DFT results

diamond cubic Si (Fd-3m), C on Si's site next to interstitial Co, charge 0, C2v symmetry by r2SCAN (remark: further local modes may be missing) → average distance between the defect C and its 4 neighbouring Si atoms in a supercell of 64 lattice sites sampled at a single k-point 1.997 angstrom, total magnetic moment (spin contribution) 1 Bohr magnetons